Relaxed structures from a DFT study of interstitial H near the interface of amorphous La2O3 on amorphous SiO2

They can include metastable forms and reference structures, such as a clean host or a free molecule. Learned potentials proposed many of the starting structures, and made any amorphous part.

A periodic cell (La36O124Si35), relaxed in r2SCAN:
195
Lattice="11 0 0 0 11 0 0 0 26.0342" pbc="T T T"
O 4.548 5.749 0.01
Si 1.353 3.881 0.075
La 4.894 10.421 0.067
O 5.729 8.066 0.28
O 0.919 8.181 0.358
La 1.325 0.847 0.47
O 7.398 10.822 0.582
O 9.96 0.433 0.805
La 8.697 2.971 0.764
O 2.718 3.337 0.84
O 0.103 3.282 0.913
La 10.306 6.421 0.907
O 3.005 10.426 1.077
La 2.792 7 1.387
O 6.097 3.242 1.535
O 8.756 4.965 2.176
O 5.373 10.525 2.431
La 7.235 8.952 2.467
O 0.874 6.052 2.604
O 9.517 8.282 2.594
O 8.589 2.013 2.836
La 6.442 5.285 2.802
O 1.262 0.878 2.921
O 4.087 5.711 2.925
La 10.03 0.011 3.279
La 2.699 3.798 3.326
La 6.337 1.505 3.421
O 2.666 8.262 3.393
La 3.126 10.594 3.472
O 6.383 7.464 4.035
O 4.051 2.177 4.065
La 9.637 3.877 4.194
La 0.188 7.54 4.229
O 7.882 10.259 4.355
O 6.961 3.983 4.546
O 0.992 3.586 4.892
O 10.081 1.625 5.026
La 3.994 7.145 4.961
O 0.272 9.823 4.975
O 3.574 4.904 5.586
O 10.023 5.755 5.611
La 1.18 1.444 5.827
O 6.231 1.353 5.775
O 3.028 10.559 5.899
O 1.815 7.328 6.14
La 7.395 8.522 6.082
La 5.31 3.458 6.183
La 8.407 0.998 6.45
La 1.452 5.053 6.775
O 5.234 8.157 6.864
La 1.3 9.412 7.052
O 8.72 3.084 7.563
O 7.362 10.278 7.65
La 4.832 10.581 7.638
O 10.553 0.266 7.725
O 1.477 2.725 7.741
La 8.822 5.594 7.755
O 8.915 7.928 7.765
O 6.281 4.97 7.997
O 5.008 2.03 8.285
O 10.925 5.173 8.601
O 2.675 10.374 8.597
O 2.918 5.266 8.838
La 4.803 6.708 8.992
La 9.326 9.838 9.129
La 10.51 2.725 9.191
La 6.989 2.994 9.256
La 3.122 2.773 9.425
O 4.98 9.147 9.773
O 8.734 1.345 10.057
O 8.587 4.56 10.09
La 1.192 5.925 10.441
O 0.27 8.741 10.406
O 1.144 3.563 10.735
La 2.629 9.745 10.728
O 6.09 6.538 11.03
O 3.125 7.239 11.018
O 2.724 1.145 11.102
O 8.519 9.754 11.358
La 6.362 8.844 11.549
O 6.551 2.725 11.584
O 4.08 3.864 11.57
La 7.979 5.305 12.098
La 8.309 1.071 12.245
O 5.844 10.988 12.449
Si 5.339 3.329 12.455
La 1.991 2.561 12.649
O 10.649 6.278 12.61
La 10.279 8.743 12.6
O 10.91 1.485 12.817
La 4.178 6.186 12.761
O 1.562 9.565 12.989
O 8.778 3.336 13.236
O 1.921 5.084 13.166
O 5.898 4.606 13.27
O 8.146 7.59 13.308
O 4.667 2.19 13.454
Si 5.057 0.614 13.689
Si 0.554 5.656 13.809
O 5.633 7.815 13.791
O 9.66 10.621 14.032
O 3.629 10.914 14.035
Si 10.684 0.827 14.286
Si 2.194 10.19 14.315
Si 7.081 7.787 14.521
O 10.731 4.514 14.632
Si 9.448 3.488 14.683
O 1.169 0.354 14.887
O 6.128 0.591 14.92
O 0.955 6.866 14.889
O 10.02 2.042 15.211
O 2.502 8.962 15.347
O 7.314 9.205 15.3
O 3.524 6.403 15.418
O 7.334 6.617 15.643
O 8.291 4.123 15.665
Si 2.224 7.421 15.729
Si 6.715 10.525 15.988
O 5.633 4.765 16.206
Si 7.234 5.161 16.33
Si 4.226 5.442 16.593
O 7.863 0.26 16.86
O 3.092 4.332 16.942
O 5.449 10.143 16.924
O 2.082 7.402 17.345
O 0.987 2.868 17.738
O 7.62 5.175 17.926
O 4.453 6.426 17.861
Si 8.312 1.136 18.127
O 9.921 1.323 18.175
O 7.598 2.59 18.166
Si 2.389 3.541 18.169
Si 3.311 7.446 18.421
Si 5.197 9.869 18.484
O 3.437 2.398 18.616
O 3.921 8.908 18.624
Si 10.775 2.561 18.777
O 9.782 3.845 18.896
Si 8.157 3.956 18.854
O 6.563 9.198 19.084
O 4.853 0.25 19.261
O 1.957 4.529 19.39
O 7.877 0.422 19.505
Si 3.776 1.325 19.778
O 2.804 6.937 19.84
Si 7.615 9.946 20.069
O 0.385 2.202 20.246
O 2.433 0.555 20.25
O 9.058 9.229 20.27
O 7.636 4.07 20.385
Si 2.484 5.527 20.544
O 4.397 2.181 21.009
Si 1.118 1.02 21.093
O 3.832 4.836 21.099
O 0.337 8.218 21.235
O 0.058 10.816 21.197
Si 10.268 9.424 21.356
O 6.804 10.091 21.448
O 1.463 5.918 21.752
Si 4.398 3.547 21.872
Si 7.461 3.817 21.967
Si 1.33 7.469 22.278
O 2.863 8.062 22.274
O 5.886 3.881 22.355
O 1.665 1.542 22.525
O 8.004 2.354 22.457
O 8.168 4.994 22.802
O 9.544 9.409 22.791
Si 6.286 10.079 22.941
O 3.514 3.337 23.216
O 4.735 9.674 23.157
Si 3.865 8.336 23.493
O 6.36 0.556 23.594
Si 2.468 2.185 23.783
O 4.916 7.166 23.838
O 0.812 7.744 23.781
O 7.163 9.031 23.8
Si 7.557 1.649 23.863
O 8.979 7.119 24.036
Si 8.748 8.696 23.976
Si 8.317 5.647 24.274
O 8.79 0.832 24.551
O 1.357 2.969 24.69
O 0.97 10.318 24.744
O 3.379 1.321 24.799
O 7.003 2.721 24.901
O 3.031 8.617 24.868
O 6.87 5.907 25.003
Si 1.326 8.801 24.973
O 9.235 4.867 25.298
Si 5.537 6.796 25.322
O 9.187 9.297 25.408
La 4.869 3.472 25.709
O 1.365 5.458 25.927
Si 8.829 10.829 25.879

A periodic cell (HLa72O248Si70, charge +1), relaxed in HSE06:
391
Lattice="11 11 0 -11 11 0 0 0 26.0342" pbc="T T T"
O 4.552 16.781 0.001
Si 1.341 3.865 0.073
La -6.091 10.434 0.096
La 4.87 10.427 0.106
Si 1.362 14.888 0.052
O -5.295 8.107 0.26
O 5.66 8.095 0.277
O 0.963 8.158 0.31
O 0.963 19.185 0.338
La -9.675 11.857 0.482
La 1.323 11.874 0.46
O -3.591 10.815 0.601
O 7.395 10.794 0.607
La -2.31 2.993 0.779
O -1.031 11.416 0.84
O 9.961 11.401 0.843
La -2.283 14.009 0.774
O 0.104 14.255 0.844
O 2.714 14.352 0.844
O 0.092 3.239 0.885
O 2.705 3.334 0.85
La -0.688 6.445 0.894
La -0.676 17.452 0.9
O 2.978 10.449 1.108
O -7.977 10.481 1.109
La 2.795 6.99 1.37
La 2.804 18.018 1.394
O -4.904 14.296 1.555
O 6.096 14.286 1.556
O -2.222 4.953 2.191
O -2.194 15.952 2.205
O -1.497 8.219 2.538
La -3.731 8.987 2.495
La 7.236 8.997 2.502
O -5.609 10.576 2.456
O 5.345 10.581 2.46
O -1.533 19.216 2.538
O 0.901 6.112 2.574
O 0.915 17.127 2.583
La -4.534 5.321 2.818
La -4.515 16.342 2.783
O 4.118 5.71 2.917
O 1.301 11.976 2.933
O 8.57 13.037 2.859
O -2.394 13.058 2.857
O 4.096 16.708 2.942
O -9.708 11.907 2.96
La 2.749 3.827 3.327
La -0.929 11.08 3.299
La 10.051 11.057 3.293
La 2.694 14.846 3.322
O -8.226 8.299 3.377
O 2.742 8.261 3.37
La 6.313 12.548 3.411
La -4.646 12.554 3.402
La -7.858 10.597 3.472
La 3.061 10.566 3.476
O -4.63 7.5 4.033
O 6.375 7.498 4.042
O -6.91 13.231 4.117
O 4.084 13.308 4.139
La -1.376 3.898 4.193
La 0.196 7.571 4.178
La -1.431 14.889 4.247
La 0.129 18.542 4.204
O -3.04 10.229 4.368
O 7.924 10.235 4.378
O -4.033 4.095 4.584
O -4.028 15.125 4.556
O 0.999 3.662 4.84
O 0.452 9.845 4.788
La 4.008 7.113 4.939
O 0.966 14.681 4.875
O 0.295 20.788 4.862
O -0.884 1.653 5.038
La -7.023 7.122 4.955
O -0.883 12.637 5.068
O 3.564 4.909 5.596
O -0.98 5.769 5.621
O 3.53 15.925 5.634
La 1.244 1.532 5.739
O 6.321 12.428 5.736
O -4.591 12.489 5.703
O -1.031 16.796 5.652
La 1.253 12.556 5.758
O -8.031 10.724 5.986
O 3.017 10.761 5.981
O 1.79 7.344 6.062
La -3.681 8.55 6.08
La 7.353 8.541 6.095
La 5.292 14.464 6.145
O 1.755 18.338 6.057
La -5.66 14.476 6.154
La 8.444 11.98 6.444
La -2.527 11.965 6.51
La 1.407 5.127 6.729
La 1.398 16.135 6.766
O -5.826 8.177 6.878
O 5.206 8.185 6.857
La 1.336 9.447 6.999
La 1.289 20.432 6.998
O -2.307 3.061 7.582
O -3.716 10.296 7.639
O 7.338 10.314 7.647
O -2.289 14.091 7.585
O 1.441 2.77 7.707
La -2.226 5.573 7.711
La -6.204 10.531 7.736
La 4.824 10.581 7.672
O -0.49 10.895 7.655
O 10.523 11.03 7.699
O 1.42 13.77 7.746
O -2.318 7.848 7.802
La -2.233 16.598 7.763
O -2.252 18.893 7.845
O -4.763 4.948 8.073
O -4.746 15.94 8.069
O -6.023 13.025 8.257
O 4.959 13.036 8.268
O -0.12 5.23 8.574
O -0.116 16.272 8.63
O -8.255 9.872 8.668
O 2.779 9.954 8.667
O 2.885 5.412 8.822
O 2.891 16.43 8.866
La -6.17 6.793 9.028
La 4.811 6.792 9.019
La -1.771 9.699 9.149
La 9.254 9.79 9.147
La -0.475 2.849 9.178
La -4.017 13.942 9.238
La -0.485 13.902 9.243
La 6.97 13.974 9.219
La -7.869 13.966 9.318
La 3.124 13.96 9.368
O 5.154 9.143 9.815
O -5.883 9.169 9.832
O -2.128 12.361 10.004
O 8.867 12.352 10.048
O -2.45 4.501 10.12
O -2.443 15.482 10.146
La 1.134 6.115 10.399
La 1.182 17.102 10.449
O -0.043 8.43 10.479
O 0.142 19.583 10.574
O 1.122 3.702 10.702
O 1.148 14.704 10.749
La -8.221 9.81 10.86
La 2.933 9.858 10.869
O -8.406 12.228 10.857
O 2.659 12.246 10.92
O -4.882 6.6 11.111
O 6.113 6.557 11.091
O 3.18 7.275 11.1
O 3.171 18.3 11.175
O -2.574 9.822 11.421
O 8.477 9.823 11.44
O 6.494 13.405 11.535
O -6.854 14.779 11.493
O 4.152 14.819 11.52
O -4.516 13.352 11.557
La 6.367 8.821 11.669
La -4.691 8.871 11.703
La -2.98 5.351 12.085
La -3 16.324 12.116
La -2.468 12.146 12.183
La 8.44 12.139 12.168
O 4.916 10.561 12.421
Si -5.643 14.146 12.386
Si 5.372 14.181 12.393
La 2.002 2.632 12.493
O -6.292 10.485 12.534
O -0.337 6.249 12.633
La -0.76 8.733 12.623
La 2.003 13.601 12.575
La -0.749 19.733 12.646
La 4.235 6.089 12.736
O -0.307 17.278 12.655
La 4.254 17.095 12.776
O 1.541 9.685 13.011
O 0.019 12.481 12.982
O 0.071 1.459 13.059
O -2.156 3.337 13.233
O 1.954 5.058 13.19
O -9.525 9.805 13.185
O -2.169 14.369 13.234
O -5.022 15.418 13.152
O 6.013 15.445 13.157
O 1.964 16.058 13.236
O -2.821 18.569 13.346
O -2.828 7.572 13.363
O -6.438 13.075 13.382
O 4.618 13.096 13.388
Si 4.753 11.491 13.704
Si 0.58 5.629 13.814
Si -6.291 11.49 13.761
Si 0.583 16.626 13.842
O -5.328 7.688 13.9
O 5.678 7.671 13.858
O -1.492 10.705 13.962
O 9.521 10.688 14.064
Si -0.482 0.854 14.419
Si 2.043 10.184 14.446
O 3.326 11.195 14.417
Si -0.396 11.791 14.399
Si -3.875 7.742 14.595
Si 7.12 7.721 14.576
Si -8.869 10.173 14.559
O -7.676 11.25 14.627
O -4.927 11.356 14.648
Si -1.551 3.527 14.701
O -0.237 4.491 14.657
O 6.086 11.351 14.65
Si -1.544 14.49 14.705
O -0.253 15.499 14.668
O 0.955 6.826 14.901
O 0.96 17.834 14.936
O 0.875 11.085 15.16
O -1.05 2.081 15.325
O 2.522 8.885 15.308
O -1.041 13.042 15.268
O 3.526 6.338 15.404
O -8.497 8.893 15.446
O 7.34 9.138 15.353
O -3.651 9.163 15.361
O -10.14 11.147 15.359
O 3.535 17.357 15.445
O -2.71 4.139 15.662
O -3.583 6.619 15.737
Si 2.238 7.361 15.719
O -2.709 15.097 15.679
O -3.584 17.58 15.696
Si 2.23 18.328 15.789
Si -4.286 10.528 15.903
Si 6.705 10.505 15.896
H -9.959 11.58 16.208
O -5.341 15.752 16.184
O 5.67 15.768 16.2
Si -3.738 5.16 16.38
Si -3.743 16.13 16.368
Si 4.243 5.405 16.582
Si 4.256 16.41 16.617
O -3.175 11.411 16.677
O 7.834 11.37 16.682
O 3.129 4.278 16.945
O -5.512 10.228 16.916
O 5.481 10.209 16.906
O 3.137 15.297 16.969
O 2.099 7.348 17.333
O 2.095 18.309 17.399
O 1.048 2.762 17.729
O 0.99 13.887 17.745
O 4.476 6.396 17.837
O 4.498 17.402 17.871
O -3.35 5.151 17.966
Si 8.319 12.127 18.019
Si -2.695 12.154 18.026
O -3.374 16.157 17.959
O -1.059 1.29 18.095
O -1.089 12.335 18.123
Si 2.424 3.505 18.177
O -3.41 13.595 18.186
O 7.634 13.583 18.161
Si 2.398 14.532 18.191
Si 3.336 7.417 18.392
Si 3.357 18.413 18.435
O -7.071 8.901 18.52
O 3.937 8.887 18.539
Si -5.787 9.862 18.458
Si 5.205 9.862 18.451
O -7.526 13.374 18.637
O 3.424 13.374 18.637
Si -0.202 2.509 18.752
O -1.165 3.808 18.844
Si -0.226 13.546 18.767
Si -2.788 3.929 18.867
O -1.215 14.827 18.919
Si -2.834 14.943 18.89
O -4.462 9.142 19.084
O 6.543 9.157 19.072
O 4.845 11.22 19.25
O -6.15 11.21 19.276
O -3.138 11.338 19.334
O 7.892 11.342 19.347
O 1.95 4.504 19.366
O 1.984 15.546 19.393
O 2.847 6.906 19.814
Si -7.201 12.3 19.802
Si 3.783 12.298 19.784
O 2.902 17.93 19.875
Si -3.379 9.919 20.019
Si 7.624 9.916 20.017
O 0.374 2.152 20.225
O -1.933 9.221 20.244
O 9.067 9.208 20.243
O 0.392 13.167 20.224
O -8.558 11.547 20.252
O 2.447 11.531 20.269
O -3.257 4.036 20.404
O -3.348 15.066 20.415
Si 2.491 5.508 20.52
Si 2.524 16.522 20.56
O -6.578 13.149 21.028
O 4.433 13.15 20.998
O 3.82 4.786 21.073
Si -9.875 11.996 21.096
Si 1.129 12.006 21.094
O 3.847 15.795 21.112
O 0.346 8.211 21.197
O 0.07 10.805 21.192
O 0.334 19.194 21.22
O 0.079 21.785 21.174
Si -0.723 9.413 21.33
Si -0.729 20.403 21.334
O -4.148 10.161 21.409
O 6.855 10.156 21.404
O 1.479 5.926 21.721
O 1.503 16.933 21.756
Si -6.598 14.526 21.874
Si 4.441 14.511 21.864
Si -3.487 3.817 21.984
Si -3.539 14.83 21.995
Si 1.352 7.481 22.239
O 2.879 8.076 22.224
O 5.93 14.869 22.308
Si 1.349 18.485 22.269
O 2.865 19.108 22.251
O -5.119 14.886 22.354
O -9.334 12.532 22.522
O 1.681 12.543 22.52
O -2.991 13.379 22.501
O 8.051 13.372 22.511
O -2.818 5.016 22.813
O -1.436 9.399 22.765
O -2.852 16.015 22.826
O -1.446 20.422 22.767
Si -4.68 10.092 22.897
Si 6.312 10.102 22.89
O -6.233 9.692 23.081
O 4.76 9.695 23.057
O -7.483 14.32 23.213
O 3.586 14.285 23.221
Si 3.879 8.381 23.437
Si -7.124 8.385 23.459
O -4.601 11.543 23.603
O 6.389 11.559 23.58
O 0.846 7.774 23.74
O -3.819 9.016 23.733
O 7.172 9.037 23.742
O -6.105 7.197 23.826
O 4.909 7.206 23.815
Si -8.527 13.174 23.785
Si 2.498 13.172 23.778
O 0.84 18.778 23.768
Si -3.442 12.664 23.898
Si 7.558 12.661 23.896
Si -2.248 19.715 23.95
Si -2.238 8.706 23.954
O -2.004 18.141 24.014
O -1.992 7.133 24.052
Si -2.687 5.678 24.283
Si -2.695 16.693 24.285
O -2.198 11.885 24.604
O 8.785 11.869 24.614
O 1.366 2.958 24.688
O 1.404 13.995 24.663
O -7.947 8.7 24.831
O 3.05 8.7 24.805
O -10.036 10.344 24.771
O 0.953 10.335 24.766
O -7.618 12.322 24.808
O 3.372 12.304 24.82
Si 1.347 8.824 24.942
O -4.029 13.716 24.936
O 6.968 13.717 24.928
O -4.138 5.964 24.98
O -4.131 16.988 25.01
Si 1.35 19.832 24.961
O -1.805 4.891 25.328
Si -5.476 6.836 25.304
Si 5.509 6.835 25.301
O -1.8 15.916 25.328
O -1.82 9.328 25.379
O 9.177 9.316 25.381
La -6.146 14.489 25.739
La 4.861 14.505 25.744
O 1.345 5.438 25.936
Si -2.163 10.842 25.898
Si 8.824 10.826 25.906
O 1.363 16.464 25.936
O 4.529 5.763 25.997

A periodic cell (HLa72O248Si70, net moment 1 μB), relaxed in HSE06:
391
Lattice="11 11 0 -11 11 0 0 0 26.0342" pbc="T T T"
Si 1.349 3.882 0.068
La -6.11 10.43 0.105
La 4.892 10.431 0.106
Si 1.349 14.879 0.067
O -5.324 8.1 0.267
O 5.679 8.099 0.265
O 0.967 8.176 0.332
O 0.967 19.17 0.329
La -9.677 11.871 0.475
La 1.324 11.871 0.479
O -3.598 10.801 0.602
O 7.402 10.806 0.601
La -2.297 3.005 0.78
O 2.708 3.347 0.849
O -1.035 11.405 0.843
O 9.965 11.407 0.842
La -2.299 14.001 0.78
O 0.096 3.252 0.871
La -0.683 6.453 0.907
O 0.095 14.252 0.87
O 2.707 14.344 0.85
La -0.684 17.448 0.906
O -7.997 10.478 1.109
O 3.005 10.479 1.112
La 2.8 6.997 1.391
La 2.801 17.991 1.389
O -4.904 14.287 1.552
O 6.099 14.284 1.551
O -2.21 4.953 2.201
O -2.21 15.948 2.201
O -1.513 8.218 2.54
La -3.751 8.984 2.5
La 7.251 8.984 2.498
O -5.631 10.57 2.458
O 5.372 10.569 2.459
O -1.516 19.206 2.536
O 0.905 6.12 2.584
O 0.905 17.114 2.584
La -4.527 5.32 2.805
La -4.525 16.322 2.807
O 4.106 5.698 2.926
O -9.707 11.936 2.942
O 1.292 11.935 2.944
O -2.411 13.043 2.853
O 8.594 13.047 2.854
O 4.104 16.693 2.927
La 2.723 3.817 3.338
La -0.941 11.057 3.301
La 10.061 11.061 3.3
La 2.722 14.811 3.341
O -8.228 8.275 3.371
O 2.771 8.28 3.374
La -4.663 12.541 3.413
La 6.342 12.54 3.414
La -7.899 10.583 3.479
La 3.105 10.589 3.482
O -4.627 7.486 4.032
O 6.373 7.489 4.032
O -6.911 13.241 4.113
O 4.092 13.236 4.11
La -1.403 3.885 4.228
La 0.16 7.55 4.205
La -1.402 14.883 4.227
La 0.159 18.545 4.202
O -3.065 10.227 4.366
O 7.939 10.229 4.362
O -4.029 4.096 4.57
O -4.028 15.099 4.572
O 0.371 9.808 4.834
O 0.376 20.804 4.824
O 0.981 3.651 4.868
La -7.006 7.105 4.947
La 3.994 7.109 4.948
O 0.981 14.645 4.873
O -0.894 1.633 5.054
O -0.899 12.633 5.053
O 3.553 4.897 5.605
O -1.003 5.777 5.631
O 3.553 15.893 5.605
O -1.002 16.773 5.631
O -4.634 12.454 5.722
O 6.369 12.454 5.725
La 1.232 1.524 5.778
La 1.223 12.518 5.787
O -8.011 10.734 5.985
O 2.989 10.732 5.987
O 1.78 7.327 6.057
La -3.662 8.539 6.089
La 7.336 8.54 6.088
O 1.779 18.323 6.054
La -5.675 14.466 6.167
La 5.327 14.464 6.168
La -2.543 11.97 6.494
La 8.462 11.97 6.497
La 1.411 5.116 6.755
La 1.412 16.112 6.757
O -5.81 8.176 6.856
O 5.188 8.177 6.858
La 1.324 9.42 7.013
La 1.322 20.42 7.007
O -2.29 3.079 7.576
O -3.688 10.293 7.638
O 7.312 10.293 7.638
O -2.291 14.075 7.578
O 1.434 2.763 7.736
La -2.226 5.581 7.745
La -6.185 10.544 7.707
La 4.815 10.547 7.711
O -0.456 10.974 7.663
O 10.539 10.961 7.661
O 1.433 13.761 7.741
La -2.226 16.577 7.744
O -2.268 7.869 7.808
O -2.276 18.864 7.806
O -4.747 4.933 8.062
O -4.748 15.932 8.064
O -6.024 13.022 8.267
O 4.975 13.023 8.27
O -0.111 5.248 8.6
O -0.111 16.244 8.601
O -8.231 9.9 8.666
O 2.768 9.916 8.672
O 2.89 5.412 8.833
O 2.889 16.407 8.834
La -6.183 6.786 9.037
La 4.82 6.786 9.038
La -1.733 9.737 9.148
La 9.262 9.729 9.147
La -0.476 2.877 9.225
La -4.014 13.946 9.242
La -0.477 13.874 9.229
La 6.987 13.948 9.241
La -7.866 13.957 9.358
La 3.132 13.953 9.366
O -5.851 9.142 9.811
O 5.147 9.144 9.813
O -2.129 12.353 10.015
O 8.869 12.354 10.01
O -2.436 4.492 10.127
O -2.437 15.491 10.127
La 1.16 6.107 10.428
La 1.158 17.104 10.429
O 0.03 8.48 10.487
O 0.015 19.465 10.486
O 1.14 3.698 10.725
O 1.14 14.693 10.734
La -8.102 9.836 10.876
La 2.891 9.836 10.881
O -8.359 12.229 10.888
O 2.637 12.232 10.906
O -4.875 6.571 11.092
O 6.123 6.571 11.095
O 3.189 7.271 11.117
O 3.189 18.269 11.113
O -2.531 9.814 11.405
O 8.463 9.813 11.406
O 6.505 13.399 11.548
O -6.844 14.802 11.505
O 4.154 14.804 11.508
O -4.492 13.401 11.55
La -4.632 8.839 11.678
La 6.362 8.84 11.682
La -2.983 5.337 12.104
La -2.986 16.335 12.104
La -2.485 12.142 12.192
La 8.515 12.141 12.187
O -6.136 10.537 12.428
O 4.858 10.537 12.437
Si -5.629 14.168 12.393
Si 5.371 14.17 12.392
La 1.993 2.598 12.547
O -0.32 6.26 12.641
La -0.737 8.737 12.625
La 1.991 13.598 12.562
O -0.321 17.253 12.643
La -0.741 19.732 12.624
La 4.243 6.09 12.765
La 4.245 17.092 12.761
O 0.014 1.466 12.977
O -9.455 9.681 13.029
O 1.542 9.692 13.039
O 0.011 12.474 12.991
O -2.174 3.365 13.226
O 1.958 5.055 13.208
O -2.178 14.366 13.229
O -5.011 15.44 13.164
O 5.993 15.442 13.161
O 1.961 16.052 13.211
O -2.817 7.582 13.347
O -6.398 13.081 13.376
O 4.601 13.087 13.379
O -2.818 18.578 13.351
Si -6.265 11.478 13.706
Si 4.732 11.484 13.711
Si 0.58 5.62 13.829
Si 0.58 16.614 13.83
O -5.314 7.681 13.87
O 5.685 7.679 13.874
O -1.5 10.696 13.968
O 9.498 10.698 13.962
Si -0.405 0.784 14.396
O -7.68 11.189 14.448
Si -0.409 11.787 14.407
Si -8.962 10.181 14.467
Si 2.035 10.193 14.477
O 3.315 11.205 14.455
Si -3.869 7.732 14.581
Si 7.131 7.734 14.584
O -4.923 11.336 14.637
O 6.073 11.344 14.642
Si -1.548 3.487 14.696
O -0.253 4.487 14.656
Si -1.549 14.487 14.699
O -0.243 15.472 14.653
O 0.953 6.816 14.924
O 0.949 17.81 14.925
O -10.144 11.073 15.171
O 0.858 11.089 15.181
O -1.052 2.037 15.261
H 1.935 2.564 15.347
O -8.498 8.883 15.334
O 2.502 8.892 15.341
O -1.066 13.036 15.269
O 3.53 6.357 15.422
O -3.657 9.141 15.374
O 7.343 9.148 15.366
O 3.531 17.353 15.416
O -2.709 4.095 15.677
O -3.567 6.583 15.694
Si 2.23 7.362 15.742
O -2.706 15.109 15.675
O -3.57 17.594 15.707
Si 2.229 18.355 15.739
Si -4.294 10.515 15.895
Si 6.704 10.518 15.896
O -5.337 15.774 16.196
O 5.662 15.767 16.188
Si -3.738 5.135 16.364
Si -3.736 16.143 16.37
Si 4.255 5.435 16.605
Si 4.249 16.422 16.595
O -3.178 11.396 16.675
O 7.818 11.398 16.679
O -5.518 10.229 16.912
O 5.48 10.222 16.91
O 3.14 4.326 16.994
O 3.134 15.306 16.963
O 2.1 7.346 17.358
O 2.098 18.339 17.354
O 0.997 2.894 17.747
O 0.995 13.881 17.736
O 4.5 6.442 17.846
O 4.49 17.419 17.845
O -3.371 5.158 17.957
Si -2.694 12.149 18.015
Si 8.306 12.152 18.017
O -3.367 16.158 17.962
O -1.086 1.339 18.106
O -1.087 12.33 18.111
Si 2.403 3.543 18.202
O -3.404 13.594 18.173
O 7.593 13.594 18.178
Si 2.4 14.536 18.181
Si 3.345 7.442 18.407
Si 3.343 18.432 18.402
O -7.075 8.911 18.53
O 3.92 8.923 18.544
Si -5.799 9.877 18.453
Si 5.202 9.881 18.454
O -7.575 13.378 18.634
O 3.427 13.379 18.63
Si -0.227 2.547 18.759
Si -0.223 13.541 18.754
O -1.213 3.828 18.911
Si -2.833 3.941 18.882
O -1.209 14.823 18.907
Si -2.828 14.938 18.882
O -4.471 9.158 19.084
O 6.531 9.162 19.082
O -6.155 11.23 19.265
O 4.853 11.239 19.261
O -3.129 11.346 19.334
O 7.881 11.347 19.339
O 1.978 4.532 19.419
O 1.982 15.536 19.392
O 2.878 6.935 19.84
Si -7.218 12.311 19.791
Si 3.785 12.315 19.786
O 2.876 17.936 19.838
Si -3.384 9.927 20.015
Si 7.618 9.928 20.016
O 0.38 2.165 20.219
O -1.941 9.221 20.245
O 9.059 9.218 20.247
O 0.387 13.165 20.216
O -8.554 11.544 20.276
O 2.452 11.544 20.273
O -3.341 4.06 20.41
O -3.335 15.053 20.411
Si 2.52 16.535 20.541
Si 2.525 5.539 20.554
O -6.582 13.176 21.004
O 4.42 13.177 21.003
O 3.859 4.83 21.11
Si -9.88 12.01 21.093
Si 1.126 12.009 21.09
O 3.85 15.825 21.104
O 0.333 8.21 21.213
O 0.072 10.802 21.178
O 0.335 19.21 21.211
O 0.068 21.802 21.183
Si -0.731 9.418 21.328
Si -0.731 20.416 21.33
O -4.146 10.172 21.408
O 6.853 10.172 21.408
O 1.499 16.944 21.739
O 1.506 5.949 21.752
Si -6.582 14.535 21.873
Si 4.415 14.536 21.871
Si -3.525 3.827 21.992
Si -3.521 14.823 21.993
O 2.867 8.12 22.238
O 2.869 19.11 22.238
Si 1.349 7.501 22.259
Si 1.35 18.494 22.255
O -5.098 14.869 22.358
O 5.898 14.874 22.357
O -9.343 12.546 22.525
O 1.66 12.544 22.523
O -2.969 13.376 22.508
O 8.029 13.381 22.504
O -2.837 5.018 22.818
O -1.442 9.425 22.765
O -2.835 16.015 22.818
O -1.443 20.418 22.767
Si -4.684 10.103 22.894
Si 6.317 10.107 22.895
O -6.236 9.7 23.072
O 4.764 9.707 23.075
O -7.467 14.317 23.21
O 3.532 14.317 23.21
Si -7.124 8.391 23.449
Si 3.876 8.398 23.45
O -4.606 11.555 23.597
O 6.395 11.559 23.596
O -3.823 9.03 23.735
O 7.175 9.033 23.736
O -6.103 7.206 23.818
O 4.896 7.211 23.815
O 0.843 7.788 23.76
Si -8.525 13.183 23.779
Si 2.476 13.181 23.779
O 0.844 18.781 23.757
Si -2.242 8.715 23.947
Si -3.441 12.664 23.9
Si 7.561 12.669 23.898
Si -2.245 19.714 23.95
O -1.994 7.141 24.016
O -2.002 18.14 24.025
Si -2.689 5.693 24.279
Si -2.694 16.689 24.281
O -2.205 11.876 24.61
O 8.796 11.88 24.609
O 1.376 2.983 24.679
O 1.376 13.979 24.68
O -7.948 8.707 24.82
O 3.053 8.71 24.822
O -10.043 10.341 24.776
O 0.958 10.346 24.777
O -7.627 12.326 24.808
O 3.376 12.325 24.808
O -4.027 13.718 24.936
O 6.975 13.724 24.934
O -4.131 5.989 24.989
Si 1.349 8.836 24.96
O -4.14 16.979 24.986
Si 1.349 19.83 24.957
O -1.802 4.914 25.328
Si -5.486 6.837 25.298
Si 5.511 6.837 25.296
O -1.807 15.91 25.329
O -1.822 9.32 25.378
O 9.177 9.323 25.379
La -6.144 14.495 25.742
La 4.856 14.49 25.742
O 1.351 5.456 25.94
Si -2.169 10.832 25.903
Si 8.831 10.836 25.902
O 1.353 16.452 25.938
O 4.534 5.771 26.004
O 4.543 16.767 26.009
